* bare monoclinic HfO2(-111), recoil ejection of O from the surface, kick 50° from the outward normal at a random open azimuth to the O atom, which has 2 O-Hf bonds to the surface and is outermost, 1.31 nm² cell at 0 K, one trajectory after a recoil of 16.11 eV: r2SCAN molecular dynamics rise of the O (at 5.99 fs) 0.51 Å, rise of the O (at 13.85 fs) 1.04 Å, rise of the O (at 22.92 fs) 1.54 Å, rise of the O (at 33.45 fs) 2.04 Å, rise of the O (at 45.4 fs) 2.53 Å, rise of the O (at 59.94 fs) 3.03 Å
* initially clean Al(110) with 13.3 O atoms added per nm², recoil ejection of O from the surface, outermost O atom with 2 O-Al bonds to the surface, 10.72 eV recoil along the outward surface normal, 0.90 nm² cell, 0 K, single trajectory: r2SCAN molecular dynamics rise of the O (at 4.86 fs) 0.54 Å, rise of the O (at 10.49 fs) 1.07 Å, rise of the O (at 16.59 fs) 1.50 Å, rise of the O (at 26.66 fs) 2.02 Å, rise of the O (at 39.33 fs) 2.54 Å, rise of the O (at 54.89 fs) 3.06 Å
* initially bare cubic TaN(100), then modified (added O: 7.8 per nm²), recoil ejection of O from the surface, outermost O atom with 2 O-Ta bonds to the surface, 11.1 eV recoil along the outward surface normal, 0.77 nm² cell, 0 K, single trajectory: r2SCAN molecular dynamics rise of the O (at 4.75 fs) 0.54 Å, rise of the O (at 10.06 fs) 1.07 Å, rise of the O (at 15.41 fs) 1.51 Å, rise of the O (at 23.36 fs) 2.03 Å, rise of the O (at 32.78 fs) 2.54 Å, rise of the O (at 43.34 fs) 3.04 Å
* bare bixbyite Y2O3(111), recoil ejection of O from the surface, kick along the outward normal to the O atom, which has 4 O-Y bonds to the surface and lies 1.36 Å below the highest atom, 1.94 nm² cell at 0 K, one trajectory after a recoil of 11.09 eV: r2SCAN molecular dynamics rise of the O (at 4.7 fs) 0.54 Å, rise of the O (at 9.56 fs) 1.08 Å, rise of the O (at 13.92 fs) 1.52 Å, rise of the O (at 19.81 fs) 2.05 Å, rise of the O (at 26.75 fs) 2.58 Å, rise of the O (at 33.46 fs) 3.02 Å